First-principles data

Calculations on PuAl2Ge (#123) with DFT (r2SCAN) yield a density of 8.10 g/cm³, a formation energy with respect to competing phases of 23 meV/atom, a cohesive energy per atom of 4.00 eV per atom and a Fermi-level density of states of 0.42 per eV per atom. With r²SCAN+rVV10, we obtain for CdIn2GeAs4 (#82) a density of 5.59 g/cm³, a formation energy with respect to competing phases of 20 meV/atom, a cohesive energy per atom of 3.09 eV per atom and a Fermi-level density of states of 0.00 per eV per atom. With DFT (r2SCAN), we obtain for La4Ag3Ga (#123) a density of 7.15 g/cm³, a formation energy with respect to competing phases of 18 meV/atom, a cohesive energy per atom of 3.75 eV per atom and a Fermi-level density of states of 0.70 per eV per atom. Calculations on Fe2Co13 (#2) with DFT (r2SCAN) yield a density of 8.87 g/cm³, a formation energy with respect to competing phases of 59 meV/atom, a cohesive energy per atom of 4.72 eV per atom and a Fermi-level density of states of 0.66 per eV per atom. With DFT (r2SCAN), we obtain for Sr2CaWO6 (#59) a density of 5.77 g/cm³, a formation energy with respect to competing phases of 65 meV/atom and a cohesive energy per atom of 6.06 eV per atom. With DFT (r2SCAN), we obtain for LiTi2N3 (Immm) a density of 4.31 g/cm³, a formation energy with respect to competing phases of -18 meV/atom and a cohesive energy per atom of 5.83 eV per atom. Calculations on Ba2P2TeO9 (#2) with DFT (r2SCAN) yield a density of 4.69 g/cm³, a formation energy with respect to competing phases of -10 meV/atom and a cohesive energy per atom of 5.37 eV per atom. Calculations on perovskite NdNiO3 (#62) with DFT (r2SCAN) yield a density of 7.56 g/cm³, a formation energy with respect to competing phases of -68 meV/atom and a Fermi-level density of states of 0.11 per eV per atom. Calculations on SrSn3Se4 (R-3m) with r²SCAN+rVV10 yield a density of 5.61 g/cm³, a formation energy with respect to competing phases of 63 meV/atom and a cohesive energy per atom of 3.76 eV per atom. With DFT (r2SCAN), we obtain for CaHgO2 (R-3m) a density of 6.56 g/cm³, a formation energy with respect to competing phases of -110 meV/atom and a cohesive energy per atom of 3.98 eV per atom. With r²SCAN+rVV10, we obtain for KZn4As2P (#123) a density of 4.85 g/cm³, a formation energy with respect to competing phases of 12 meV/atom and a cohesive energy per atom of 2.55 eV per atom. With r²SCAN+U, we obtain for Bi16MgNi7O48 (#12) a density of 8.31 g/cm³, a formation energy with respect to competing phases of 12 meV/atom and a Fermi-level density of states of 0.02 per eV per atom. With DFT (r2SCAN), we obtain for Sr3Ni2In3 (Cmcm) (no spin) a density of 5.59 g/cm³, a cohesive energy per atom of 3.06 eV per atom and a Fermi-level density of states of 0.532 per eV per atom. With r²SCAN+rVV10, we obtain for AgGaTeS (#9) a density of 5.53 g/cm³, a formation energy with respect to competing phases of 27 meV/atom and a cohesive energy per atom of 3.38 eV per atom. Calculations on Sr2Pd12Si7 (#174) with DFT (r2SCAN) yield a density of 8.13 g/cm³, a formation energy with respect to competing phases of 12 meV/atom, a cohesive energy per atom of 4.80 eV per atom and a Fermi-level density of states of 0.45 per eV per atom. With r²SCAN+rVV10, we obtain for rhombohedral double perovskite Ba2BiSbO6 a density of 7.49 g/cm³, a formation energy with respect to competing phases of -65 meV/atom and a cohesive energy per atom of 5.00 eV per atom.